Formula & Space group & System & Functional & Remark & Result \\
\hline
Mn$_{2}$Co$_{3}$Ni$_{3}$ & P$\bar{4}$m2 & - & DFT-PBE & - & density of states within about 0.4 eV of the Fermi energy 1.345 states/eV per atom; maximum site-projected spin moment 2.896 Bohr magnetons \\
Ti$_{2}$HgC$_{2}$ & P4mm & C$_\text{i}^{0}$, supercell of 40 atoms & DFT-PBE & - & density of states within about 0.4 eV of the Fermi energy 0.337 states/eV per atom \\
HfTa$_{3}$WC$_{5}$ & Imm2 & - & DFT-PBE & - & density of states within about 0.4 eV of the Fermi energy 0.320 states/eV per atom \\
orthorhombic PtSi & Pnma & Zn$_\text{Pt}$, 25% Zn-doped & rSCAN & - & density of states within about 0.4 eV of the Fermi energy 0.283 states/eV per atom \\
Hf$_{2}$ZrNb$_{2}$S$_{10}$ & - & Sb$_\text{S}$ (site 6 of 10) in a sheet, 10% Sb-doped & RPBE & - & density of states within about 0.4 eV of the Fermi energy 0.331 states/eV per atom \\
ordered Sn$_{0.25}$Ge$_{0.75}$ & P3m1 & P$_\text{Sn}$, 11.1% P-doped & vdW-DF-cx & - & density of states within about 0.4 eV of the Fermi energy 0.141 states/eV per atom \\
Co$_{3}$NiSi$_{8}$ & Fmmm & Ru$_\text{Co}$ (site 2 of 2), substitution level 1/6 & RPBE & - & density of states within about 0.4 eV of the Fermi energy 0.312 states/eV per atom \\
Si2CGe & Cm & neutral Ge vacancy (site 2 of 3), 36-atom cell & DFT-PBEsol & - & density of states within about 0.4 eV of the Fermi energy 0.173 states/eV per atom \\
CoNiSi$_{4}$ & P4/mmm & - & r²SCAN+rVV10 & - & density of states within about 0.4 eV of the Fermi energy 0.177 states/eV per atom \\
C49 ZrSi$_{2}$ & - & - & DFT-r2SCAN & - & density of states within about 0.4 eV of the Fermi energy 0.228 states/eV per atom \\
hcp Mg & - & Ag$_\text{Mg}$, substitution level 1/36 & DFT-PBEsol & - & density of states within about 0.4 eV of the Fermi energy 0.388 states/eV per atom \\
Ti$_{2}$HfCN$_{2}$ & P3m1 & - & DFT-PBEsol & - & density of states within about 0.4 eV of the Fermi energy 0.345 states/eV per atom \\
Hf$_{3}$ZrC$_{3}$N & Pmmm & - & revTPSS & - & density of states within about 0.4 eV of the Fermi energy 0.198 states/eV per atom \\
W3MoSi8 & P2/m & neutral W vacancy (site 2 of 2), 24-atom cell & DFT-PBEsol & - & density of states within about 0.4 eV of the Fermi energy 0.111 states/eV per atom \\
Ti$_{2}$AlN$_{3}$ & P$\bar{1}$ & V$_\text{N}^{0}$ (site 3 of 4), supercell of 36 atoms & DFT-r2SCAN & - & density of states within about 0.4 eV of the Fermi energy 0.257 states/eV per atom \\
rock-salt SiC & - & - & r²SCAN+D3(BJ) & doubtful & density of states within about 0.4 eV of the Fermi energy 0.086 states/eV per atom \\